Simulation summary

According to r²SCAN, AgCdHgBSe4 (I-4) (remark: doubtful: two programs disagree under PBEsol) has a c-axis length of 11.41 Å.
At the MVS level, orthorhombic GeSiC3 (Imm2) shows a theoretical electronic band gap of 0.00 eV.
At the GGA-PBEsol level, Be_O (site 1 of 3) in γ-Ti3O5 (site fraction 1/20) shows a DOS within ~0.4 eV of EF of 0.563 states/eV per atom.
At the GGA-PBEsol level, cubic ZrTaNi4 (F-43m) shows a mean atomic volume of 13.0 Å³ per atom.
According to HSE12s, tetragonal PtCu2(001) surface (I4_1/amd) (22.3 Å thick layer) has a theoretical electronic band gap of 0.00 eV.
At the r²SCAN level, a (0001) film of Fe2Al (about 10 Å thick ({111} on the underlying cubic axes), with Cr for the outermost Fe) shows an E_vac − EF of 3.57 eV.
At the r²SCAN level, Te_Se in monoclinic Cu2InSeS2 (Cc) (site fraction 1/6) shows a substitution energy of 0.46 eV.
At the HSE level, rhombohedral Cd4SnS4Se(11-20) surface (R3m) (3.9 Å thick layer) shows a VBM depth below vacuum of 6.33 eV.
At the r²SCAN level, orthorhombic PtSnSe(100) surface (Pca2_1) (6.3 Å thick layer) shows a VBM depth below vacuum of 4.54 eV.
At the GGA-PBEsol level, V (Im-3m) shows a DOS within ~0.4 eV of EF of 1.634 states/eV per atom.
At the HSE level, monoclinic BaAgVTe3(100) surface (P2_1/m) (7.8 Å thick layer) (remark: doubtful: it includes the strain energy of another functional's geometry) shows an E_surf of 0.42 J m⁻².
According to r2SCAN+D3(BJ), a sheet of Hf2NbSnS8 (P2/m) (1 layer) has a DOS within ~0.2 eV of EF of 0.263 states/eV per atom.
At the LDA level, F_Cl (site 2 of 3) in trigonal La2H2Cl3I (P3m1) (site fraction 1/12) (remark: doubtful: it includes the strain energy of another functional's geometry) shows a substitution energy of -1.63 eV.
According to LDA, F_i^{×} in monoclinic MnTe2S6 (C2/m) (pure-element reservoirs, 27-atom supercell) (remark: doubtful: it includes the strain energy of another functional's geometry) has a ΔEf of -1.62 eV.
According to HISS+SOC, a sheet of Hf2ZrTiSe8 (P2/m) (2 layers) has a theoretical electronic band gap of 0.95 eV.
According to GGA-PBEsol, orthorhombic Mg3RuPd2InGe2 (Amm2) has a longitudinal sound velocity vl (polycrystalline) of 4.717 km s⁻¹, a shear sound speed (polycrystalline) of 2.373 km s⁻¹ and a θD^el of 310.5 K.
According to r2SCAN+SOC, monoclinic NbW4Mo(100) surface (C2/m) (3.9 Å thick layer) has an E_surf of 3.58 J m⁻².
At the HSE level, the (110) surface of Hf5Mn4Ru (P4/mmm) (4.4 Å film) shows a theoretical electronic band gap of 0.00 eV.
At the GGA-PBEsol level, tetragonal HfPt2Au(110) surface (P4/mmm) (9.7 Å thick layer) shows a DOS within ~0.2 eV of EF of 0.380 states/eV per atom.
According to r2SCAN+D3(BJ)-ATM, Ti_Ir in D019 WIr3 (P6_3/mmc) (site fraction 1/18) has a DOS within ~0.4 eV of EF of 0.608 states/eV per atom.
According to MACE-MPA-0 (machine-learned potential), a neutral Al vacancy (next to 9 Al, 2 La and 1 Pd) in LaPdAl11 (P-1) (26-atom cell, from the pure elements) has a ΔEf of 0.44 eV.
At the HSE12s level, a (10-10) film of Sc3Pt2 (about 12 Å thick, with Pd for the outermost Pt) shows a theoretical electronic band gap of 0.00 eV.
At the HSE level, hexagonal HfCuZn(11-20) surface (P-6m2) (6.4 Å thick layer) (remark: doubtful: it includes the strain energy of another functional's geometry) shows an E_surf of 1.78 J m⁻².
At the GGA-PBEsol level, orthorhombic Sr8MgIn2 (Immm) shows a theoretical electronic band gap of 0.00 eV.